DFT results

* silver(I) selenide (Cmcm), (010) face, 15.5 Å thick film: HSE06@PBE EA 4.20 eV
* ordered Ga0.25Al0.75As (R3m), (11-20) face, 10.0 Å thick film: PBE+D3 EA 4.34 eV
* FHfN (Pmn21), (100) face, 5.0 Å thick film: DFT (PBEsol) EA 3.74 eV
* phenacite-type germanium(IV) nitride, (0001) face, 6.2 Å thick film: DFT (PBE) EA 4.78 eV
* CsI (Fm-3m), (110) surface, 13.5 Å film: DFT-LDA EA 2.02 eV; vs experiment: CsI (Pm-3m): electron affinity = 0.1 eV
* HfO6SnSr2 (I4/m), (100) face, 5.6 Å thick film: r²SCAN+D3(BJ) EA 2.06 eV
* WSSe (R3m), sheet, 3 layers: PBE+rVV10L (remark: doubtful) EA 3.33 eV
* B1 aluminium nitride, (110) face, 5.7 Å thick film: PBE0@PBE EA 3.17 eV; vs experiment: AlN (P63mc): electron affinity = 1.9 eV
* beta-Mn2V2O7 (C2/m), (110) surface, 10.2 Å film: DFT (PBE) EA 4.80 eV; vs experiment: Mn2V2O7 (phase not stated): electron affinity = 3.9 eV (film, n-type, undoped, UPS and optical gap)
* ordered ZnSe0.8Te0.2 (R3m), (11-20) face, 8.0 Å thick film: DFT-LDA EA 3.91 eV
* cadmium(II) oxide (F-43m), (110) face, 14.2 Å thick film: DFT (r2SCAN) EA 5.37 eV
* BaPbSn2S4 (C2/m), (010) surface, 6.3 Å film: DFT (PBEsol) EA 3.26 eV
* CsF6GeRb (F-43m), (110) face, 6.4 Å thick film: DFT-LDA EA 2.42 eV
* Sb4SeTe5 (Cm), (010) surface, 6.3 Å film: DFT (PBE) EA 4.21 eV
* B1 magnesia, (110) face, 7.4 Å thick film: RPBE+D3 EA 2.53 eV; vs experiment: MgO (Fm-3m): electron affinity = 1 eV
* δ-gallium(II) selenide (P63mc), 2D slab, 1 monolayer: PBE+D4 EA 3.82 eV; vs experiment: GaSe (phase not stated): electron affinity = 3.35 eV
* thallous oxide, point defect N_O in a sheet, N doping level: 25%: DFT (r2SCAN) EA 4.43 eV
* MgCdS2 (P3m1), (11-20) surface, 4.1 Å film: DFT (PBE) EA 3.55 eV
* caesium hexafluorobromate (R-3), (11-20) face, 8.0 Å thick film: DFT (PBEsol) EA 4.45 eV
* Bi4SeTe5 (P2/m), sheet, 1 layer: DFT-LDA EA 4.74 eV
* Sb2Sn2Te5 (Cm), (010) face, 6.2 Å thick film: HSEsol EA 3.81 eV
* In4TeSe2S (Pm), sheet, 2 layers: LAK (remark: doubtful) EA 4.37 eV
* ZrSnS4 (Imma), (110) surface, 10.2 Å film: HSE06@PBE EA 4.72 eV
* STe2Y2, neutral point defect S_Te in a sheet, calculated in a cell of 35 atoms: DFT-LDA EA 5.22 eV
* Cd3F2Br4 (I4/mmm), (100) surface, 11.9 Å film: DFT-LDA EA 5.11 eV
* hexagonal lanthanum oxysulphide, (10-11) face, 9.3 Å thick film: PBE0@PBE EA 0.86 eV
* hexagonal diamond Si (P63/mmc), (11-20) surface, 7.6 Å film, hydrogen-capped: hybrid DFT (HSE06) EA 2.97 eV
* M'-yttrium orthotantalate (P2/c), (010) face, 10.8 Å thick film: vdW-DF2 EA 3.66 eV
* wurtzite carborundum, (10-10) face, 10.7 Å layer with hydrogen surface passivation: DFT (r2SCAN) EA 1.99 eV
* BaO3Sr2 (P-3m1), (10-10) face, 6.4 Å thick film: DFT (PBE) EA 0.80 eV
* magnesium germanium diphosphide (I-42d), (110) face, 6.1 Å thick film: DFT (PBEsol) EA 4.76 eV
* CsCl-type CsBr (Pm-3m), (110) surface, 9.0 Å film: HSE06@PBE EA 1.06 eV